Ge5As3 (Pm-3m) / PBE / volume: 20 Å3/atom
InAl2Sb2As (P3m1) / PET-OMat-S (machine-learned potential) / volume: 30 Å3/atom
B1 hafnium(IV) carbide, under uniaxial strain of -3% in the [001] direction / PBEsol / volume: 12 Å3/atom
CsTlAs2F12 (P-1), -3.6% biaxial strain in (001), no Poisson relaxation / HSE06@PBE / calculated direct band gap: 6.199 eV
Cd2Ge (Fm-3m) / r2SCAN / bulk modulus K: 56 GPa
Cd2MnZnTe4 (Cm) / HSEsol / calculated bandgap energy: 1.4 eV
ScGaO3 (Pnma), under uniaxial strain of +0.75% in the [001] direction / PBE / volume: 10 Å3/atom
NbW2MoSe8 (Pmm2) / PBE (remark: doubtful: the average over energy may be far from the value at the Fermi level itself, and can even change the other way) / mean density of states in a window of roughly ±0.4 eV centred on EF: 0.254 states/eV per atom
Ti2Sn (P63/mmc) / PBEsol (remark: doubtful) / mean density of states in a window of roughly ±0.2 eV centred on EF: 0.616 states/eV per atom
cadmium metastannate (R32) / SevenNet-l3i5 (machine-learned potential) / volume: 14 Å3/atom
Sc2SeTe2, isolated sheet / PBEsol (remark: doubtful) / ionization potential: 5.3 eV
WMoP2Br2 (P-6m2) / vdW-DF-cx / volume: 18 Å3/atom